First-principles data

| compound | symmetry | method | remark | result |
|---|---|---|---|---|
| K3Fe(PO4)2 | P-3m1 | r2SCAN+U | - | mean Bader basin volume (K) 18.1 Å³; mean Bader basin volume (Fe) 7.5 Å³; mean Bader basin volume (P) 2.7 Å³; mean Bader basin volume (O) 15.2 Å³ |
| AuGeAs2 | I-42d, tetragonal | DFT-r2SCAN | - | interband ε2 (0.5 eV) 42; interband ε2 (0.75 eV) 14; interband ε2 (1 eV) 17; interband ε2 (1.25 eV) 14; interband ε2 (1.5 eV) 15; interband ε2 (2 eV) 9.8 |
| Pd5InBi2 | I4/mmm, tetragonal | DFT-r2SCAN | - | electrons per atom (filled shells, Pd 4d) 9.4; band centre from the Fermi level (filled shells, Pd 4d) -2.68 eV; electrons per atom (filled shells, In 5s) 1.2; band centre from the Fermi level (filled shells, In 5s) -6.07 eV; electrons per atom (filled shells, In 5p) 1.9; band centre from the Fermi level (filled shells, In 5p) -3.46 eV |
| Sr7Nb6O21 | R-3 | DFT-r2SCAN | metallic, and in good metals electrons carry most of the heat | bulk over shear modulus 1.96; longitudinal sound speed 6.61 km/s; transverse sound speed 3.64 km/s; mean sound speed 4.06 km/s; Debye temperature 510 K; minimum lattice thermal conductivity 1.4 W/(m K) |
| Fe5Ga3Si2 | Cmcm | DFT-r2SCAN | - | states at the Fermi level per eV per atom of its element (Fe 3d) 0.59; states at the Fermi level per eV per atom of its element (Ga 4s) 0.029; states at the Fermi level per eV per atom of its element (Ga 4p) 0.17; states at the Fermi level per eV per atom of its element (Si 3p) 0.19 |
| NbCo4Cu | F-43m, cubic | DFT-r2SCAN | - | bulk modulus 190 GPa |
| SrAu2Al3 | C2/m | DFT-r2SCAN | - | volume 21.4 Å³ per atom |
| Sc4Al3Ge | Pmm2, orthorhombic | DFT-r2SCAN | - | resistivity times mean free path along worst axis 26.2 ×10⁻¹⁶ Ω m² |
| Pd3In | Pm-3m, cubic | DFT-r2SCAN | metallic, and in good metals electrons carry most of the heat | electronic thermal conductivity by Wiedemann Franz at 300 K 74 W/(m K); bulk over shear modulus 4.18; longitudinal sound speed 4.34 km/s; transverse sound speed 1.85 km/s; mean sound speed 2.09 km/s; Debye temperature 247 K; minimum lattice thermal conductivity 0.70 W/(m K) |
| Ni3Cu | I4/mmm, tetragonal | DFT-r2SCAN | - | unscreened plasma energy of free electrons 6.20 eV; least unscreened plasma energy over polarisations 5.90 eV; lowest plasmon 4.95 eV; width of clear window above plasmon 0.00 eV; plasmonic quality −ε1/ε2 at 633 nm 0.78; sunlight absorbed by an opaque piece 27 % |
| VNiGe | Pnma, orthorhombic | DFT-r2SCAN | - | elastic constant (C44) 96.2 GPa; elastic constant (C55) 84.3 GPa; elastic constant (C66) 112 GPa |
| Sc6Sn2N | Fm-3m, cubic | DFT-r2SCAN | - | volume 20.1 Å³ per atom |
| Y2ZrTe4 | C2/m, monoclinic | r2SCAN+rVV10 | - | states at the Fermi level per eV per atom of its element (Y 4d) 0.23; states at the Fermi level per eV per atom of its element (Zr 4d) 0.61; states at the Fermi level per eV per atom of its element (Te 5s) 0.001; states at the Fermi level per eV per atom of its element (Te 5p) 0.037 |
| TiCrB | C2/m, monoclinic | DFT-r2SCAN | - | interband ε2 (3 eV) 20; interband ε2 (5 eV) 11 |
| Y2NiAu | Amm2, orthorhombic | DFT-r2SCAN | - | colour CIELAB (L*) 81; colour CIELAB (a*) -3; colour CIELAB (b*) 5; colour CIELAB (C*) 6 |
| AgAu7 | Fm-3m, cubic | DFT-r2SCAN | - | interband ε2 (0.5 eV) 16; interband ε2 (0.75 eV) 4.2; interband ε2 (1 eV) 1.8; interband ε2 (1.25 eV) 0.92; interband ε2 (1.5 eV) 0.53; interband ε2 (2 eV) 0.53 |
| InSiS3 | C2/m, monoclinic | r2SCAN+rVV10 | - | electron mass (along b) 0.19 m_e; electron mass (at 3° from the normal to the bc plane) 1.2 m_e; electron mass (at 3° from c) 4.6 m_e |
| V2Ni3Pt4 | C2/m, monoclinic | DFT-r2SCAN | - | resistivity times mean free path along worst axis 18.4 ×10⁻¹⁶ Ω m² |
| SbPO2F6 | P-1, triclinic | r2SCAN+rVV10 | - | electrons per atom (filled shells, Sb 5s) 0.6; band centre from the valence band top (filled shells, Sb 5s) -7.50 eV; electrons per atom (filled shells, Sb 5p) 0.9; band centre from the valence band top (filled shells, Sb 5p) -4.17 eV; electrons per atom (filled shells, P 3p) 1.0; band centre from the valence band top (filled shells, P 3p) -5.21 eV |
| SnOF2 | P2_1, monoclinic | DFT-r2SCAN | - | r2SCAN gap without the coupling 2.04 eV |
| SrRhCuSi2 | I-4m2, tetragonal | DFT-r2SCAN | - | volume 17.6 Å³ per atom |
| Sc3Ir | Cmcm, orthorhombic | DFT-r2SCAN | - | mean Bader basin volume (Sc) 15.4 Å³; mean Bader basin volume (Ir) 36.9 Å³ |
| Tl2ThTeO6 | Fm-3m, cubic | DFT-r2SCAN | - | energy above hull 31 meV/atom; cohesive energy 4.88 eV/atom; density 9.32 g/cm³; formation energy with spin-orbit coupling -1.892 eV/atom |
| TlMo3Se3 | P6_3/m, hexagonal | r2SCAN+rVV10 | - | field gradient Vzz (Tl) 3.48 ×10²¹ V/m²; field gradient's asymmetry (Tl) 0.00; field gradient Vzz (Mo) -6.63 ×10²¹ V/m²; field gradient's asymmetry (Mo) 0.72; quadrupole coupling size (Mo) 3.53 MHz; highest NQR line (Mo) 0.977 MHz |